## Ag2CdGeSe4 (No. 82)
r2SCAN+rVV10 results
density: 5.72 g/cm³
energy above competing phases: 11 meV/atom
cohesive energy: 3.16 eV/atom

## Cu6Te3S (R3c)
r2SCANh results
density: 7.00 g/cm³
energy above competing phases: 52 meV/atom

## Fe2P-type CoNiP
r2SCAN results
density: 7.81 g/cm³
energy above competing phases: -20 meV/atom
cohesive energy: 4.76 eV/atom
states at Fermi level: 0.28 per eV per atom

## K3ScF6 (No. 15), NM calculation
r2SCAN+rVV10 results
density: 2.87 g/cm³
cohesive energy: 4.84 eV/atom

## Mg2SnSiAs4 (No. 82)
r2SCAN+rVV10 results
density: 4.07 g/cm³
energy above competing phases: 3 meV/atom
cohesive energy: 3.42 eV/atom

## Bi2CdZnO4BrCl (No. 6)
r2SCAN+rVV10 results
density: 6.96 g/cm³
energy above competing phases: 52 meV/atom
cohesive energy: 3.62 eV/atom

## Ti2CuHg (No. 99)
r2SCAN results
density: 9.08 g/cm³
cohesive energy: 3.54 eV/atom
states at Fermi level: 0.573 per eV per atom

## VW8In (No. 139)
PBEsol results
density: 16.66 g/cm³
energy above competing phases: 72 meV/atom
states at Fermi level: 0.62 per eV per atom

## IrPt3Cu2In2 (No. 69)
r2SCAN results
density: 15.40 g/cm³
cohesive energy: 4.89 eV/atom
states at Fermi level: 0.364 per eV per atom

## AgAl3As2S2 (P-4m2)
r2SCAN results
density: 3.78 g/cm³
cohesive energy: 3.89 eV/atom

## Ta3Pt2 (I4/mmm)
r2SCAN results
density: 18.29 g/cm³
energy above competing phases: 63 meV/atom
cohesive energy: 7.58 eV/atom
states at Fermi level: 0.68 per eV per atom

## HfGe2F8 (No. 2)
r2SCAN+rVV10 results
density: 4.97 g/cm³
cohesive energy: 5.00 eV/atom